crystal	symmetry	case	method	remark	result
H/Si(111) (initially one H atop each surface Si) with 1.7 × 10¹⁴ cm⁻² of added HF	-	recoil ejection of H from the surface, outermost H atom with 1 H-Si bond to the surface, 4.474 eV recoil along the outward surface normal, 1.15 nm² cell, 0 K, single trajectory	r2SCAN molecular dynamics	-	normal translational energy En of H at time 1.88 fs 3.80 eV; normal translational energy En of H at time 4.05 fs 2.40 eV; normal translational energy En of H at time 6.83 fs 1.15 eV; normal translational energy En of H at time 10.54 fs 0.59 eV; normal translational energy En of H at time 16 fs 0.32 eV
h-BN	P63/mmc	Be on B's site next to a vacancy of N, at the measured lattice, charge -1, spin 1/2, about C2v symmetry, nucleus: N with 3 B at 1.44 to 1.45 Å, 4.09 Å from the atom with the most spin, mean of 2 alike	r2SCAN on HSE06 geometries	in a test radical the isotropic part was over 25% off the all-electron value	¹⁴N Fermi contact hyperfine constant 1.70 MHz; dipolar hyperfine coupling T of ¹⁴N (A∥ = A_iso + 2T) 0.45 MHz
the reaction RhF* → Rh* + F* on Rh(111) precovered with 11.9 Zn per nm²	-	1.01 nm² cell	rev-vdW-DF2	this method puts whole depositions too far uphill; the surface itself rearranges; the layer rearranges into a higher form than its reference, and a lower one may exist	reaction energy for separately adsorbed reactants and products -0.14 eV
AlN (aluminium nitride)	-	(Ga_Al + Ti_Al) complex, charge 0, spin 1/2, about C1 symmetry, nucleus: Al with 4 N at 1.88 to 1.90 Å, 3.0 Å from the atom with the most spin	HSE	the isotropic part lacks core polarization	a_iso(²⁷Al) 9.48 MHz; ²⁷Al anisotropic hyperfine constant b (A∥ = a + 2b) 0.65 MHz
gaseous Ti(GeH3)(NMe2)3	-	name: tris(dimethylamido)(germyl)titanium	PBE0-D3(BJ)//ωB97X-D3(BJ)	not checked against measurements	IE_v 7.78 eV; IE_ad 7.14 eV; VEA -0.13 eV; adiabatic electron affinity EA_ad 0.87 eV; vertical detachment energy (VDE) of the anion 1.44 eV
clean (111) surface of iridium	-	band of the antisymmetric C-H stretch of CH3 bonded to Si (6 modes per cell) at the reacting site before the step SiMe3* → SiMe2* + Me* (earlier: SiMe3(NMe2) dissociates at its bond to NMe2), computational cell 1.0 nm² in area	rev-vdW-DF2	such values missed their lab check in r2SCAN+rVV10	intensity-weighted harmonic frequency ΣI_iω_i/ΣI_i 2988 cm⁻¹
o-hafnium dioxide	Pca2_1	O_i center, M_tot = 0 μ_B at q = 0, M_tot = 1 μ_B at q = -1	HISS	a lower electronic state was found; one charge is never the lowest (negative U); such values missed their lab check	E(q = 0, Req of q = -1) − E(q = 0, Req of q = 0) 3.44 eV; Huang–Rhys factor in charge state 0, starting from the geometry of charge state -1 61; 1D effective phonon energy ħΩ, charge 0, 0/-1 CCD 55 meV; 1D effective phonon energy ħΩ, charge -1, 0/-1 CCD 39 meV
a-In-Zn-O (cation ratio In:Zn = 2:1)	-	In atom (bonded to 5 O; 2.38 Å from the defect) at interstitial H (charge -1; as a hydroxyl; nearest metals In at 2.4 Å, In at 2.7 Å, In at 2.7 Å, In at 3.3 Å and In at 3.4 Å)	r²SCAN	such values missed their lab check, which had only other elements; a learned potential made the glass; it may ionize in a larger cell; metals trap two of the electrons, and in HSE06 such forms are almost never as stable as charge +1; the sign means little, as η is near 1	¹¹⁵In quadrupolar coupling constant C_Q 254 MHz; quadrupole asymmetry parameter η 0.94
short-circuited Pt(111)/Hf0.5Zr0.5O2(111)/Pt(111) capacitor with the film in the ferroelectric Pca2_1 phase	-	6 cation planes thick, ordered alloy, fcc Pt strained to fit the film, abrupt single-domain model, polarization counted from cubic fluorite, with 1/2 H added for each outermost cation at its top interface, polarized away from the top interface	r2SCAN+rVV10	not checked against measurements	zero-field Pz of the mid-film structure (cubic fluorite reference) 33.9 μC/cm²; electric displacement field at the center of the film 34.7 μC/cm²; out-of-plane strain at the film centre with respect to bulk constrained to the same in-plane lattice 0.0 %; bulk ⟨Δz⟩ (mean out-of-plane polar cation–anion offset) 0.17 Å
metathesis reaction WO2Cl2 + BBr3 → WO2BrCl + BBr2Cl in the gas phase	-	-	CCSD(T)//ωB97X-D3(BJ)	not checked against measurements; its basis overbinds saddles with such heavy atoms, so the barrier is probably too low	298 K enthalpy of the transition structure for elementary step 2 of 2 on the singlet PES relative to infinitely separated reactants 16.1 kJ mol⁻¹
ZnO (zinc monoxide)	-	N_O center, charge state 0, 1 unpaired electron, defect density 1e20 cm⁻³, isotropic average	r2SCAN + T-matrix and Boltzmann transport	this method missed its lab check; leaves out scattering by the defect's spin or reorientation; the change in the bonds probably reaches beyond the atoms calculated	lattice thermal conductivity at 300 K with defect scattering from the mass difference only 48.1 W m⁻¹ K⁻¹; phonon thermal conductivity at 300 K with defect-induced force-constant changes but no mass difference 41.8 W m⁻¹ K⁻¹
the reaction HfCp2Cl2* + SiH3* → HfCp2Cl* + SiH3Cl* on Si-terminated HfSi(210) (axes b < c < a)	-	-	r2SCAN+rVV10//rev-vdW-DF2	this method puts whole depositions too far uphill	reaction energy for separately adsorbed reactants and products 0.58 eV
amorphous In-Ga oxide (In:Ga = 1:1)	-	Ga atom (bonded to 4 O; 3.89 Å from the defect) at interstitial H (charge -1; as H on metal; nearest metals In at 1.8 Å, In at 2.1 Å, In at 3.1 Å, Ga at 3.3 Å and Ga at 3.3 Å)	r²SCAN	such values missed their lab check; a learned potential made the glass; usually not the lowest form at this charge; includes a lasting rearrangement of the glass; the sign means little, as η is near 1	⁷¹Ga NMR quadrupolar coupling parameter C_Q 16.4 MHz; quadrupole asymmetry parameter η 0.94
one Mg adatom at the triangular-microfaceted B step of the Pt(111) surface	-	-	transition-state theory on RPBE with PBEsol's prefactor	the same calculation in r2SCAN+rVV10 missed its lab check on barriers; the program warned about an electronic state	step-down hop rate per path at 25 °C 200000 s⁻¹; step-down hop rate per path at 100 °C 5.7e+06 s⁻¹; step-down hop rate per path at 250 °C 2.5e+08 s⁻¹; step-down hop rate per path at 400 °C 2.1e+09 s⁻¹
Ru atom dissolved interstitially in amorphous Sc2O3	-	q = -1, EF = Eg/2 above the VBM, average of the lowest-energy sites of all cells	DD-PBE0 on r2SCAN geometries	not checked against measurements; a learned potential made the glass	solution energy with a gas-phase Ru atom as reference -0.62 eV
amorphous SiO2 with 4.1 F per nm²	-	etch step (*O)2SiF2 + CF3(g) → (*O)SiF2(CF3) + *O• (CF3• breaking the Si-O back bond, from the Si side; once the site has reacted with 1 HF), at a site where one Si atom starts bonded to F at 1.56, F at 1.57, O at 1.60, O at 1.60 Å, 1.45 nm² cell	HSE06-D3(BJ)//r2SCAN+rVV10	not checked against measurements; one patch of a glass that a learned potential made; one site of one small amorphous model; the surface is metastable, as it has a lower form	pre-reaction adsorption energy, negative for a bound state -0.17 eV; reaction energy from the separated reactants to the product 2.33 eV